Simulation summary

## C15 ZrCo2 (Fd-3m)
WC results
density of states within about 0.2 eV of the Fermi level: 1.268 states/eV per atom

## hexagonal Au2PbGa2 (P63/mmc, hexagonal)
HSE06 results
remark: doubtful
density of states within about 0.2 eV of the Fermi level: 0.299 states/eV per atom
shear modulus (Hill average): 19.17 GPa
Young's modulus (Hill average): 52.79 GPa
Poisson's ratio (Hill average): 0.377
longitudinal speed of sound in a polycrystal: 2.928 km/s
transverse speed of sound in a polycrystal: 1.302 km/s

## orthorhombic VCrB2 (Amm2, orthorhombic)
SCAN+rVV10 results
density of states within about 0.2 eV of the Fermi level: 0.515 states/eV per atom
mean Fermi velocity: 3.667 10⁵ m/s

## trigonal ZnBi2 (P-3m1, trigonal), +5.4% [1-100]/[0001] shear strain
TPSS results
remark: doubtful: the cells may differ in a second way, such as a distortion that only some of them made, so their differences needn't come from the stated change
density of states within about 0.2 eV of the Fermi level: 0.400 states/eV per atom